Simulation summary

BaCuAs (P63/mmc) by PBEsol => ρ(300 K) 64.0 uOhm cm